Calculated properties

rhombohedral Cs4NiAs2 [R-3m, No. 166], neutral cesium vacancy (VCs) (4-fold site), supercell size: 28 atoms / GGA-PBEsol / total magnetization of the cell 7 μB / maximum site-projected spin moment 0.809 μB
cubic Ca4H7F [P-43m, No. 215] / TM / strong-absorption onset (α = 10 μm⁻¹) 3.786 eV / reflectivity at 589 nm 11.26 % / refractive index at 589 nm 2.006 / extinction coefficient at 589 nm 0.075 / refractive index at 193 nm 1.689 / extinction coefficient at 193 nm 0.771